| formula | space group | expt. | method | result |
|---|---|---|---|---|
| Ru2MnSn | P4/mmm | - | r2SCAN + SOC | magneto-crystalline anisotropy energy density K_MCA 0.019 MJ/m³; magnetocrystalline anisotropy energy 0.0073 meV per magnetic atom |
| LaNi4Pd8 | I4/mmm, no. 139 | - | r2SCAN + SOC | magneto-crystalline anisotropy energy density K_MCA 0.26 MJ/m³; magnetocrystalline anisotropy energy 0.081 meV per magnetic atom; μ₀H_a 2.4 T; κ (magnetic hardness) 2.05; theoretical (BH)_max 16 kJ/m³ |
| MnFePt2 | P4/mmm | - | r2SCAN + SOC | magneto-crystalline anisotropy energy density K_MCA -0.58 MJ/m³; magnetocrystalline anisotropy energy -0.10 meV per magnetic atom |
| MnRh6Al5 | Cmmm | - | r2SCAN + SOC | magneto-crystalline anisotropy energy density K_MCA 0.044 MJ/m³; magnetocrystalline anisotropy energy 0.044 meV per magnetic atom; μ₀H_a 0.32 T |
| Co3Pt | Pmmn | Co3Pt (phase not stated): magnetic anisotropy constant 2 MJ/m³ (K1) | r2SCAN + SOC | magneto-crystalline anisotropy energy density K_MCA 0.99 MJ/m³; magnetocrystalline anisotropy energy 0.099 meV per magnetic atom; μ₀H_a 1.7 T; κ (magnetic hardness) 0.76; theoretical (BH)_max 426 kJ/m³ |
| ZrFe2SiC | Cmcm, no. 63 | - | r2SCAN + SOC | magneto-crystalline anisotropy energy density K_MCA 0.68 MJ/m³; magnetocrystalline anisotropy energy 0.13 meV per magnetic atom |
| ScFeIn2 | Cmcm, no. 63 | - | r2SCAN + SOC | magneto-crystalline anisotropy energy density K_MCA 0.048 MJ/m³; magnetocrystalline anisotropy energy 0.024 meV per magnetic atom |
| Ni8Al | I4/mmm, no. 139 | - | r2SCAN + SOC | magneto-crystalline anisotropy energy density K_MCA -0.36 MJ/m³; magnetocrystalline anisotropy energy -0.027 meV per magnetic atom |